Computed values

| crystal | symmetry | system | functional | remark | result | experiment |
|---|---|---|---|---|---|---|
| TiTaRuAl5 | P4/mmm | neutral Ta-on-Al antisite (next to 8 Al and 4 Ta), 32-atom cell, from the pure elements | mBEEF | doubtful: it includes the strain energy of another functional's geometry | defect formation enthalpy ΔH_f 0.02 eV | - |
| BaIrPdO₆ | P312 | - | MACE-MPA-0 (machine-learned potential) | - | C44 25.97 GPa; Voigt-Reuss-Hill Poisson ratio ν_VRH 0.354; polycrystalline longitudinal elastic wave velocity v_l 4.423 km s⁻¹; aggregate shear-wave velocity V_S 2.103 km s⁻¹; Debye characteristic temperature from elastic data 280.5 K | - |
| Sr₅Pd₂Sn | Fmmm | neutral Sn_{Pd} center, supercell of 32 atoms | LDA | - | mean density of states in a window of roughly ±0.4 eV centred on E_F 0.569 states/eV per atom | - |
| LaCoIn₅ | P4/mmm | Sr_{La} center, substitution level 1/4 | r2SCAN+rVV10 | doubtful | substitution energy E_sub 0.86 eV | - |
| ZrTa2Ge6 | C222 | - | optB86b-vdW | doubtful: it includes the strain energy of another functional's geometry | enthalpy of formation -0.37 eV/atom | - |
| Ga₄P₃Sb | I4̄2m | - | r²SCAN | - | calculated largest E_g near the Fermi energy 1.252 eV; calculated energy of the lowest unoccupied state relative to the highest occupied state 1.252 eV | - |
| Ta₃NbC₄ | Pm3̄m | - | GGA-PBEsol | - | enthalpy of formation -0.66 eV/atom | - |
| CuBi | Pmma | sheet, 1 layer | r2SCAN+D3(BJ) | - | calculated band gap 0.00 eV | bulk CuBi (phase not stated): band gap = 0 eV (a metal, no gap) |
| RbSnCl2I | P-1 | (110) surface, 4.6 Å film | HSE06 | - | calculated band gap 4.55 eV | - |
| RbK₃Na₂As₂ | P3m1 | (112̄0) surface, 10.6 Å thick film | r²SCAN | - | CBM depth below vacuum 2.30 eV | - |
| In₃Al₂Sb₅ | I4̄m2 | - | LDA | doubtful: the gap is so narrow that the bands may be crossed or inverted | calculated band gap 0.14 eV | - |
| Y₂NiF₈ | C2/m | (001) surface, 8.6 Å thick film | HSE06 | - | net spin moment 0.18 μB/atom | - |
| FeIr₂ | P2₁/m | neutral V_{Ir} center (next to 6 Fe and 6 Ir), supercell of 24 atoms | GGA-PBEsol | - | mean density of states in a window of roughly ±0.4 eV centred on E_F 1.094 states/eV per atom; near-E_F spin polarization -1.77 %; net spin magnetisation per cell 0.762 μB; maximum spin magnetic moment on a single atom 2.469 μB | - |
| Mo₂Rh₂Pt₅ | C2/m | (100) surface, 8.2 Å thick film | PET-MAD-S 1.6 (machine-learned potential) | - | γ_surf 2.27 J/m² | - |
| TiSnS₄ | Imma | (110) surface, 5.0 Å thick film | r²SCAN | - | E_vac − E_VBM 6.27 eV | - |
| RbMnP | P4/nmm | neutral Hᵢ center, 24-atom cell, μ_i = μ_i(pure element) | GGA-PBEsol | doubtful: the run may have ended in a false, metastable or unconverged electronic or spin state | defect formation enthalpy ΔH_f 0.03 eV | - |
| zinc-blende CdTe | F-43m | Fe substituting for Cd, 1 in 16 | r²SCAN | - | lattice constant a 6.527 Å; average distance from the dopant site to its 4 nearest neighbors 2.657 Å; relative change in volume per atom -1.371 % | - |
| Pd₃CuSe₆ | R3 | C_{Se} center (site 1 of 2), substitution level 1/24 | r²SCAN | - | mean density of states in a window of roughly ±0.4 eV centred on E_F 0.459 states/eV per atom | - |
| Hf₅Zn | Cmmm | (010) surface, 19.4 Å thick film | GGA-PBEsol | - | mean density of states in a window of roughly ±0.2 eV centred on E_F 1.245 states/eV per atom | - |
| Co₂AgAl | P3m1 | (112̄0) surface, 5.4 Å thick film | GGA-PBEsol | - | mean density of states in a window of roughly ±0.2 eV centred on E_F 0.831 states/eV per atom; near-E_F spin polarization -41.34 %; maximum spin magnetic moment on a single atom 1.845 μB | - |
| GaGe₂Sb | I4̄2d | neutral Ga_{Sb} center, supercell of 32 atoms | HSE06 | - | mean density of states in a window of roughly ±0.4 eV centred on E_F 0.154 states/eV per atom | - |
| Mn₃Co | I4/mmm | - | PBEsol+DMFT | - | maximum dynamically screened moment of a d shell in the paramagnetic state 0.800 μB; maximum short-time (τ = 0) d-shell moment 2.205 μB; quasiparticle mass renormalisation 1.914 | - |
| CaLaCuTe3 | P21/m | (010) surface, 8.6 Å film | r2SCAN+rVV10 | - | E_vac − E_VBM 4.72 eV | - |
| HgZn₂S₂Se | P3m1 | neutral V_{Se} center (next to 1 Hg and 3 Zn), supercell of 36 atoms | r²SCAN | - | mean outward relaxation of the nearest neighbours around the defect -0.178 Å; largest host-atom relaxation distance 1.643 Å | - |
| Cu₂O₃ | Cmmm | - | r2SCAN+rVV10 | - | mean density of states in a window of roughly ±0.4 eV centred on E_F 0.345 states/eV per atom; near-E_F spin polarization -17.12 %; maximum spin magnetic moment on a single atom 0.711 μB | - |
| VSn₃S₆Se₂ | P2/m | - | r2SCAN+D3(BJ) | - | lattice constant a 6.360 Å; unit-cell edge length b 3.596 Å; lattice parameter c 11.97 Å | - |
| Zn₄SSe₃ | P3m1 | neutral V_{Se} center (site 2 of 3), 32-atom cell, μ_i = μ_i(pure element) | HSE06 | - | defect formation enthalpy ΔH_f 3.87 eV | - |
| ilmenite CdSnO₃ | - | Re_{Cd} center, substitution level 1/8 | AM05 | doubtful: it includes the strain energy of another functional's geometry | substitution energy E_sub 3.41 eV | - |
| HfTiNiSi₂ | I4̄m2 | (100) surface, 9.5 Å thick film | r²SCAN | - | γ_surf 1.73 J/m² | - |
| BaAuIn₂Ge | I4mm | - | HSEsol | - | mean density of states in a window of roughly ±0.2 eV centred on E_F 0.257 states/eV per atom | - |
| Cu₂CdSiSe₃Te | Cm | - | r²SCAN | - | effective mass of electrons 0.10 m_0 | - |
| TaPd2 | I4/mmm | (001) surface, 4.2 Å film | optB88-vdW | - | mean density of states in a window of roughly ±0.2 eV centred on E_F 1.372 states/eV per atom | - |